DFT results

| Formula | Symmetry | Theory | Result |
|---|---|---|---|
| C<sub>8</sub>GeSi<sub>4</sub>Sn<sub>3</sub> | R3m | mBJ | mean electron effective mass 0.35 electron masses |
| Ge<sub>7</sub>Si<sub>4</sub>Sn<sub>3</sub> | Cm | GFN1-xTB (tight binding) | shear modulus (Hill average) 31.47 GPa; Young's modulus (Hill average) 82.22 GPa |
| Pt3NiSiGe3 | Pm | DFT (PBEsol) | bulk modulus 168 GPa |
| AgCuI<sub>2</sub> | P3m1 | HSE06 hybrid DFT | calculated band gap 2.50 eV |